According to RPBE//rev-vdW-DF2, the reaction Ru(dmpd)2* + O* → Ru(CH3C(CH)CHC(CH2)CH3)(dmpd)* + OH* on Ru(0001) precovered with 7.5 O per nm² (1.59 nm² cell, dmpd: 2,4-dimethylpentadienyl) (remark: the clean surface's cell may differ in width) has an E_TS(covered) − E_TS(clean), both relative to the gas phase of 0.96 eV.
At the RPBE//rev-vdW-DF2 level, the reaction Ti(N(CH3)2)2Cl2* → Ti(N(CH3)2)2Cl* + Cl* on Si-terminated C54-TiSi2(111) precovered with 5.1 I per nm² (1.36 nm² cell) (remark: the barrier may be too high, as the path starts above the reactants' lowest state; the layer rearranges into a higher form than its reference, and a lower one may exist; it binds differently on the clean surface) shows an E_TS(covered) − E_TS(clean), both relative to the gas phase of 0.44 eV.
According to rev-vdW-DF2, the fragmentation of adsorbed MoOCl4 into adsorbed MoCl4 and one oxygen adatom on the Si-terminated (112) face of tetragonal MoSi2 with silicon predeposited at an areal density of 16.9 atoms/nm² (simulation cell of 1.24 nm² in the surface plane) (remark: this method missed its lab check on clean surfaces' barriers; the layer has a lower arrangement that the search missed; the surface itself rearranges; counts from the reactant's rearranged layer; only an estimate, as no saddle converged; the clean surface's value is doubtful) has an E_TS(covered) − E_TS(clean), both relative to the gas phase of 0.01 eV.
At the r²SCAN+rVV10//rev-vdW-DF2 level, the decomposition of H2O* to OH* + H* over Ir(111) in the presence of coadsorbed cyclopentadienyl (Cp) at 1.9 nm⁻² (simulation cell of 1.61 nm² in the surface plane) (remark: the same calculation in rev-vdW-DF2 missed its lab check on clean surfaces' barriers; the layer has a lower arrangement that the search missed; counts from the reactant's rearranged layer; the top may be too high, as its layer is in a higher form than the reactant's; it binds differently on the clean surface; the clean surface's cell may differ in width) shows an E_TS(covered) − E_TS(clean), both relative to the gas phase of 0.09 eV.
According to RPBE//rev-vdW-DF2, the reaction SiH2I2* → SiH2I* + I* on Ru/Si-terminated CsCl-type RuSi(110) precovered with 12.3 O per nm² (0.97 nm² cell) (remark: the layer has a lower arrangement that the search missed; the surface itself rearranges; counts from the reactant's rearranged layer; the search may have missed a lower arrangement of the layer; may include a further rebuilding of the surface; it binds differently on the clean surface; the clean surface's value is doubtful) has an E_TS(covered) − E_TS(clean), both relative to the gas phase of 2.96 eV.
At the RPBE//rev-vdW-DF2 level, the reaction H2* → 2 H* on Si-terminated TaSi2(10-12) precovered with 9.2 Cl per nm² (1.53 nm² cell) (remark: the layer has a lower arrangement that the search missed; the surface itself rearranges; counts from the reactant's rearranged layer; the top may be too high, as its layer is in a higher form than the reactant's; may include a further rebuilding of the surface; the layer is metastable; getting through the layer probably has a higher barrier; the clean surface's value is doubtful; it binds differently on the clean surface) shows an E_TS(covered) − E_TS(clean), both relative to the gas phase of -0.02 eV.
According to RPBE//rev-vdW-DF2, the reaction Rh(C2H4)2(acac)* → Rh(C2H4)2* + acac* on Rh(211) precovered with 7.9 NH per nm² (1.78 nm² cell, acac: acetylacetonate) (remark: it binds differently on the clean surface) has an E_TS(covered) − E_TS(clean), both relative to the gas phase of 2.37 eV.
At the optB88-vdW//rev-vdW-DF2 level, the reaction Al(CH3CH(CH2)CH3)3* → Al(CH3CH(CH2)CH3)2* + CH3CH(CH2)CH3* on Al-terminated RuAl(100) precovered with 1.2 dmbd per nm² (1.61 nm² cell, dmbd: 2,3-dimethylbutadiene) (remark: the same calculation in rev-vdW-DF2 missed its lab check on clean surfaces' barriers; the clean surface was searched harder than the layer; it binds differently on the clean surface) shows an E_TS(covered) − E_TS(clean), both relative to the gas phase of 0.99 eV.
At the optB88-vdW//rev-vdW-DF2 level, the reaction IrF6* → IrF5* + F* on Si-terminated IrSi(011) (axes b < a < c) precovered with 19.1 Ir per nm² (simulation cell of 1.57 nm² in the surface plane) (remark: the same calculation in rev-vdW-DF2 missed its lab check on clean surfaces' barriers; the surface itself rearranges; it binds differently on the clean surface; the clean surface's value is doubtful) shows an E_TS(covered) − E_TS(clean), both relative to the gas phase of 1.90 eV.
At the rev-vdW-DF2 level, the reaction Co(acac)3* → Co(CH3C(O)CHC(CH2)O)(acac)2* + H* on Co/Si-terminated CoSi(100) precovered with 5.1 Cl per nm² (1.56 nm² cell, acac: acetylacetonate) (remark: this method missed its lab check on clean surfaces' barriers; it binds differently on the clean surface) shows an E_TS(covered) − E_TS(clean), both relative to the gas phase of 2.49 eV.
According to optB88-vdW//rev-vdW-DF2, the reaction PtCl2(CO)2* → PtCl2(CO)* + CO* on Si-terminated PtSi(011) (axes b < a < c) precovered with 3.8 CH3 per nm² (simulation cell of 1.58 nm² in the surface plane) (remark: the same calculation in rev-vdW-DF2 missed its lab check on clean surfaces' barriers; only an estimate, as no saddle converged; the clean surface's value is doubtful; further bonds break past the saddle) has an E_TS(covered) − E_TS(clean), both relative to the gas phase of 0.12 eV.
At the r²SCAN+rVV10//rev-vdW-DF2 level, the reaction Mo(CH2CHCH2)Cp(CO)2* → Mo(cyclo[CCHCHCHCH])(CH2CHCH2)(CO)2* + H* on Mo(321) precovered with 6.6 CO per nm² (simulation cell of 1.67 nm² in the surface plane) (remark: the same calculation in rev-vdW-DF2 missed its lab check on clean surfaces' barriers; the barrier may be far too high, as the path may not begin at the reactant's lowest pose; the barrier may be too low, as DFT didn't follow the whole path; the clean surface was searched harder than the layer) shows an E_TS(covered) − E_TS(clean), both relative to the gas phase of 3.11 eV.
At the optB88-vdW//rev-vdW-DF2 level, the reaction SiH2Cl2* → SiHCl2* + H* on Si-terminated MnP-type RhSi(011) (axes b < a < c) precovered with 4.4 PF3 per nm² (simulation cell of 1.58 nm² in the surface plane) (remark: the same calculation in rev-vdW-DF2 missed its lab check on clean surfaces' barriers; it binds differently on the clean surface) shows an E_TS(covered) − E_TS(clean), both relative to the gas phase of 0.54 eV.
At the optB88-vdW//rev-vdW-DF2 level, the reaction AlH(CH3)2* → AlH(CH3)* + CH3* on Al-terminated γ-TiAl(110) precovered with 4.4 N(CH3)2 per nm² (simulation cell of 1.37 nm² in the surface plane) (remark: the same calculation in rev-vdW-DF2 missed its lab check on clean surfaces' barriers; the layer rearranges into a higher form than its reference, and a lower one may exist; only an estimate, as no saddle converged; the clean surface's value is doubtful; further bonds break past the saddle) shows an E_TS(covered) − E_TS(clean), both relative to the gas phase of 1.06 eV.
At the r²SCAN+rVV10//rev-vdW-DF2 level, the reaction CH2CHCH2* → CH2CHCH* + H* on Ni-terminated δ-Ni2Si(100) (axes b < a < c) precovered with 11.5 Si per nm² (simulation cell of 1.05 nm² in the surface plane) (remark: the same calculation in rev-vdW-DF2 missed its lab check on clean surfaces' barriers; the barrier may be too high, as the path starts above the reactants' lowest state; the surface itself rearranges) shows an E_TS(covered) − E_TS(clean), both relative to the gas phase of 0.09 eV.
At the rev-vdW-DF2 level, the elementary step Si3H8* → SiH3SiH2SiH2* + H* on NiSi(111) (Ni/Si termination) precovered with 1.9 ethylcyclopentadienyl (EtCp) per nm² (simulation cell of 1.54 nm² in the surface plane) (remark: this method missed its lab check on clean surfaces' barriers; a lower path, on which other bonds change too, may exist; the clean surface's value is doubtful; the clean surface's cell may differ in width) shows an E_TS(covered) − E_TS(clean), both relative to the gas phase of 0.65 eV.
According to rev-vdW-DF2, the surface reaction SiH2Cl2* → SiHCl2* + H* on silicon-terminated CoSi2(111) precovered with 3.4 acac/nm² (1.49 nm² cell, acac: acetylacetonate) (remark: this method missed its lab check on clean surfaces' barriers; the layer has a lower arrangement that the search missed; the surface itself rearranges; counts from the reactant's rearranged layer; the top may be too high, as its layer is in a higher form than the reactant's; the clean surface's cell may differ in width; the clean surface's value is doubtful) has an E_TS(covered) − E_TS(clean), both relative to the gas phase of 0.79 eV.
According to optB88-vdW//rev-vdW-DF2, the reaction AlH3(N(CH3)3)* → AlH3* + N(CH3)3* on Al-terminated Al3Ti(110) precovered with 6.4 I per nm² (simulation cell of 1.4 nm² in the surface plane) (remark: the same calculation in rev-vdW-DF2 missed its lab check on clean surfaces' barriers; the layer has a lower arrangement that the search missed; only an estimate, as no saddle converged; it binds differently on the clean surface) has an E_TS(covered) − E_TS(clean), both relative to the gas phase of 0.57 eV.
According to rev-vdW-DF2, the reaction SiH3N(CH3)2* → SiH2N(CH3)2* + H* on Si-terminated tetragonal WSi2(112) precovered with 8.0 Cl per nm² (1.24 nm² cell) (remark: this method missed its lab check on clean surfaces' barriers; the layer has a lower arrangement that the search missed; the surface itself rearranges; may include a further rebuilding of the surface; it binds differently on the clean surface) has an E_TS(covered) − E_TS(clean), both relative to the gas phase of 2.05 eV.
According to optB88-vdW//rev-vdW-DF2, SiH3N(CH3)2(ads) → N(CH3)2(ads) + SiH3(ads) on Mo3Si(110) (Si termination, O precoverage 16.3 nm⁻²) (simulation cell of 1.35 nm² in the surface plane) (remark: the same calculation in rev-vdW-DF2 missed its lab check on clean surfaces' barriers; the barrier may be too high, as the path starts above the reactants' lowest state; the surface itself rearranges; counts from the reactant's rearranged layer; the top may be too high, as its layer is in a higher form than the reactant's; the search may have missed a lower arrangement of the layer; may include a further rebuilding of the surface; it binds differently on the clean surface) has an E_TS(covered) − E_TS(clean), both relative to the gas phase of 0.54 eV.
At the RPBE//rev-vdW-DF2 level, Al(CH3)2Cl* → Al(CH3)Cl* + CH3* on CO-precovered (8.5 nm⁻²) Al/Ni-terminated NiAl(110) (simulation cell of 0.94 nm² in the surface plane) (remark: the barrier may be too high, as the path starts above the reactants' lowest state; it binds differently on the clean surface) shows an E_TS(covered) − E_TS(clean), both relative to the gas phase of 1.85 eV.
According to rev-vdW-DF2, the reaction HCl* → Cl* + H* on Si-terminated NbSi2(10-12) precovered with 13.7 F per nm² (1.53 nm² cell) (remark: this method missed its lab check on clean surfaces' barriers; the surface itself rearranges; the layer rearranges into a higher form than its reference, and a lower one may exist; may include a further rebuilding of the surface; the clean surface was searched harder than the layer; the clean surface's value is doubtful) has an E_TS(covered) − E_TS(clean), both relative to the gas phase of 0.31 eV.